Within r²SCAN, ZrMnNi (space group Imma) is found to have an imaginary part of the dielectric constant due to interband transitions at 3 eV of 16 and an imaginary part of the dielectric constant due to interband transitions at 5 eV of 8.4.
Within r2SCAN+rVV10, Sc3HfBi4 (space group Cmmm) is found to have an imaginary part of the dielectric constant due to interband transitions at 3 eV of 17 and an imaginary part of the dielectric constant due to interband transitions at 5 eV of 8.1.
Within r²SCAN, Rh2GeAs (space group Pmn21) is found to have an imaginary part of the dielectric constant due to interband transitions at 3 eV of 17 and an imaginary part of the dielectric constant due to interband transitions at 5 eV of 12.
YMg3Rh4 (space group P4/mmm) was studied in r²SCAN, where its imaginary part of the dielectric constant due to interband transitions at 3 eV equals 9.1 and its imaginary part of the dielectric constant due to interband transitions at 5 eV equals 6.7.
ScPd8Sn2 (space group Immm) was studied in r²SCAN, where its imaginary part of the dielectric constant due to interband transitions at 3 eV equals 12 and its imaginary part of the dielectric constant due to interband transitions at 5 eV equals 6.0.
Within r²SCAN, Ti5Ru (space group P63/mmc) is found to have an imaginary part of the dielectric constant due to interband transitions at 0.5 eV of 84, an imaginary part of the dielectric constant due to interband transitions at 0.75 eV of 51, an imaginary part of the dielectric constant due to interband transitions at 1 eV of 59, an imaginary part of the dielectric constant due to interband transitions at 1.25 eV of 47, an imaginary part of the dielectric constant due to interband transitions at 1.5 eV of 37 and an imaginary part of the dielectric constant due to interband transitions at 2 eV of 20.
Within r²SCAN, Ho4Ir7Ge6 (space group Im-3m) is found to have an imaginary part of the dielectric constant due to interband transitions at 3 eV of 18 and an imaginary part of the dielectric constant due to interband transitions at 5 eV of 11.
silver tellurate (Ag2TeO4) (space group Fddd) was studied in r²SCAN, where its imaginary part of the dielectric constant due to interband transitions at 3 eV equals 1.9 and its imaginary part of the dielectric constant due to interband transitions at 5 eV equals 2.4.
Within r²SCAN, Rh2PdSn4 (space group C2/m) is found to have an imaginary part of the dielectric constant due to interband transitions at 0.5 eV of 43, an imaginary part of the dielectric constant due to interband transitions at 0.75 eV of 37, an imaginary part of the dielectric constant due to interband transitions at 1 eV of 30, an imaginary part of the dielectric constant due to interband transitions at 1.25 eV of 34, an imaginary part of the dielectric constant due to interband transitions at 1.5 eV of 29 and an imaginary part of the dielectric constant due to interband transitions at 2 eV of 19.
Zr2Pt4AlSi3 (space group P-4m2) was studied in r²SCAN, where its imaginary part of the dielectric constant due to interband transitions at 3 eV equals 15 and its imaginary part of the dielectric constant due to interband transitions at 5 eV equals 9.5.
Within r²SCAN, PrPdAl (space group P-62m) is found to have an imaginary part of the dielectric constant due to interband transitions at 0.5 eV of 70, an imaginary part of the dielectric constant due to interband transitions at 0.75 eV of 55, an imaginary part of the dielectric constant due to interband transitions at 1 eV of 38, an imaginary part of the dielectric constant due to interband transitions at 1.25 eV of 33, an imaginary part of the dielectric constant due to interband transitions at 1.5 eV of 15 and an imaginary part of the dielectric constant due to interband transitions at 2 eV of 18.
SrPt2Zn3 (space group P6/mmm) was studied in r²SCAN, where its imaginary part of the dielectric constant due to interband transitions at 3 eV equals 7.0 and its imaginary part of the dielectric constant due to interband transitions at 5 eV equals 5.5.
Within r²SCAN, YSc3Ag2 (space group Pmc21) is found to have an imaginary part of the dielectric constant due to interband transitions at 3 eV of 8.6 and an imaginary part of the dielectric constant due to interband transitions at 5 eV of 3.9.
Sc2AgSn (space group P4/mmm) was studied in r²SCAN, where its imaginary part of the dielectric constant due to interband transitions at 0.5 eV equals 39, its imaginary part of the dielectric constant due to interband transitions at 0.75 eV equals 23, its imaginary part of the dielectric constant due to interband transitions at 1 eV equals 25, its imaginary part of the dielectric constant due to interband transitions at 1.25 eV equals 19, its imaginary part of the dielectric constant due to interband transitions at 1.5 eV equals 15 and its imaginary part of the dielectric constant due to interband transitions at 2 eV equals 11.
ordered Zr0.5Ti0.5Al (space group P4/mmm) was studied in r²SCAN, where its imaginary part of the dielectric constant due to interband transitions at 0.5 eV equals 49, its imaginary part of the dielectric constant due to interband transitions at 0.75 eV equals 41, its imaginary part of the dielectric constant due to interband transitions at 1 eV equals 24, its imaginary part of the dielectric constant due to interband transitions at 1.25 eV equals 20, its imaginary part of the dielectric constant due to interband transitions at 1.5 eV equals 18 and its imaginary part of the dielectric constant due to interband transitions at 2 eV equals 16.
Within r²SCAN, NiCuBi2 (space group P-3m1) is found to have an imaginary part of the dielectric constant due to interband transitions at 0.5 eV of 49, an imaginary part of the dielectric constant due to interband transitions at 0.75 eV of 62, an imaginary part of the dielectric constant due to interband transitions at 1 eV of 68, an imaginary part of the dielectric constant due to interband transitions at 1.25 eV of 46, an imaginary part of the dielectric constant due to interband transitions at 1.5 eV of 33 and an imaginary part of the dielectric constant due to interband transitions at 2 eV of 21.